First-principles data

According to transition-state theory on ωB97M-V//r2SCAN+rVV10, tricarbonyl(trimethylenemethane)ruthenium adsorbed on a full inhibitor layer of butyl(dimethylamino)dimethylsilane (bound by SiMe2(nBu)(NMe2) + H* → SiC6H15* + C2H7N; 2.1 per nm²), less one molecule per cell, on amorphous SiO2 with 4.1×10¹⁴ OH/cm² (1.45 nm² cell) (remark: not checked against measurements; one patch of a glass that a learned potential made; the slab has a lower form; with estimated vibrations) has an Arrhenius parameter Ea of molecular desorption at 250 °C of 0.62 eV, a base-10 logarithm of the rate constant for desorption of the intact molecule in s⁻¹ at 150 °C of 10.1, a base-10 logarithm of the rate constant for desorption of the intact molecule in s⁻¹ at 250 °C of 11.5 and a base-10 logarithm of the rate constant for desorption of the intact molecule in s⁻¹ at 350 °C of 12.5. According to DFT (PBEsol), monoclinic P21/c HfO2 with 9.38% cation-site Sr doping and 4.69% of O sites vacant for charge compensation (stress-free, one quasi-random Hf29Sr3O61 cell) (remark: not checked against measurements) has a mean optical dielectric constant of 4.76. At the rev-vdW-DF2 level, an ordered monolayer of the silanetriol C12H12O3Si (O-H* + R-Si(OH)3 → O-Si(OH)2R* + H2O, R = biphenyl-4-yl) on β-Si3N4(0001) (6.0 OH/nm², 6.0 NH/nm²) (4 molecules per nm², 2 per cell) (remark: not checked against measurements; the silanes aren't cross-linked) shows an average reaction energy per adsorbate (uncoated surface and gas as reference, negative = favourable) of -0.92 eV and a monolayer formation energy per unit area from the uncoated surface and the gas (negative if favourable) of -3.7 eV/nm². According to transition-state theory on optB88-vdW//r2SCAN+rVV10, the reaction [C5H7O2]* + MoO2Cl2 → Cl* + [C5H7O2]MoO2Cl* at a full inhibitor layer of acetylacetone (enol) (bound by Hacac + OH* → C5H7O2* + H2O; 3.0 per nm²) on hydroxylated m-ZrO2(-111) with 4.5 bridging OH/nm² (1.33 nm² cell, gas at 10 Pa) (remark: not checked against measurements; an unconfirmed saddle; the product can fall back, so it assumes a further step that takes 1 s; with estimated vibrations) has a log10 of the site-normalized net reaction rate in s⁻¹ at 250 °C, with competing channels neglected of -10.9, a log10 of the site-normalized net reaction rate in s⁻¹ at 400 °C, with competing channels neglected of -11.7 and a log10 of the site-normalized net reaction rate in s⁻¹ at 550 °C, with competing channels neglected of -12.2. According to r2SCAN+rVV10, the reaction Al-O + H2S → Al-SH + H-O of one molecule with one Al-O bond in vitreous Al2O3 (at one 1.77 Å bond picked as typical, with the attacked Al bonded to 5 O, and the leaving O to 3 Al at angles of 127° and 130° to the bond) (remark: this method missed its lab check on reaction energies; a learned potential made the glass; other bonds change too; the search is unsure in glasses with a metal; the molecule falls apart with no barrier; the attacked bond doesn't fully break; includes a lasting rearrangement of the glass) has an energy of reaction from the separated gas molecule and glass, negative when energetically favored of 3.58 eV. At the HSE06 ΔSCF on r2SCAN+rVV10 geometries level, a surface Si atom (bonded to 3 Si, and to O of the adsorbate; 0.3 Å below the adsorbate-free surface's top heavy atom) beside reacted MoOCl4 (split into Cl2MoO (on Si) and 2 × Cl (on Si)) on bare Si(100), with buckled dimers (p(2×2)) (coverage 0.85 per nm²) (remark: its lab check passed, but had no case like this; other products may be lower) shows a Si 2p3/2 core ionization energy (relative to the vacuum level of the surface with no adsorbate, calibrated using one experimental peak) of 105.53 eV and a Si 2p3/2 relative binding energy (substrate line set to zero) of 1.24 eV. According to HSE06 on r2SCAN+rVV10 geometries, a freestanding (001)-oriented HfO2 thin film 6 cation layers thick, cut from the ferroelectric orthorhombic Pca2_1 phase (polar axis c, at +3% biaxial strain, with 1 × (OH⁻ added on the positive face and H⁺ added on the negative face) per 28 Å² cell) (remark: not checked against measurements; sensitive to the arrangement of H) has a vacuum level difference between the polar faces (positive minus negative) of 0.60 eV. According to ωB97X-D3(BJ), gaseous MoO2ClI⁺ (doublet, cation of: chloroiododioxomolybdenum) has a q_Hirshfeld(Mo) of 0.92 e, a Hirshfeld charge on each O atom of -0.22 e, a q_Hirshfeld(Cl) of -0.03 e, a q_Hirshfeld(I) of 0.55 e, a spin population (Hirshfeld) of the molybdenum atom of -0.01 and a Hirshfeld Nα − Nβ for each O atom of 0.04. According to LAK, LuCu2Si2 in I4/mmm (r2SCAN structure) has a ballistic conductance per unit area across the (001) plane of 0.380 ×10¹⁵ S/m², a ballistic conductance per unit area across the (100) plane of 0.418 ×10¹⁵ S/m², a ballistic conductance per unit area across the (110) plane of 0.400 ×10¹⁵ S/m², a ballistic conductance per unit area across the (101) plane of 0.415 ×10¹⁵ S/m² and a ballistic conductance per unit area across the (111) plane of 0.399 ×10¹⁵ S/m². At the HSE06 on r2SCAN geometries level, an O atom (bonded to 1 In, 2 Ga and 1 Zn; 3.39 Å from the defect) at an O vacancy holding one H (charge -1; as H on metal; the missing O was bonded to 2 In and 1 Ga; nearest metals In at 1.9 Å, In at 2.1 Å, Ga at 2.9 Å, In at 3.1 Å and Ga at 3.2 Å) in amorphous In-Ga-Zn-O (In:Ga:Zn = 4:2:3) (remark: such values missed their lab check; a learned potential made the glass; it may ionize in a larger cell; metals trap two of the electrons, and in HSE06 such forms are almost never as stable as charge +1; includes a lasting rearrangement of the glass) shows a ¹⁷O QCC (C_Q) of 1.89 MHz. According to rev-vdW-DF2, CH3NCCH2 adsorption on Si-terminated MnP-type RhSi(011), axes ordered b < a < c (remark: this method missed its lab check on binding energies) has an adsorption free energy in the harmonic approximation at 200 °C and 10 Pa of -0.78 eV, an adsorption free energy in the harmonic approximation at 300 °C and 10 Pa of -0.49 eV and an adsorption free energy in the harmonic approximation at 400 °C and 10 Pa of -0.19 eV. According to r2SCAN+rVV10//rev-vdW-DF2, AlI3 adsorbed on Al/Ni-terminated NiAl(110) (remark: the same calculation in rev-vdW-DF2 missed its lab check on binding energies) has an adsorption free energy in the harmonic approximation at 200 °C and 10 Pa of -0.89 eV, an adsorption free energy in the harmonic approximation at 300 °C and 10 Pa of -0.63 eV and an adsorption free energy in the harmonic approximation at 400 °C and 10 Pa of -0.37 eV.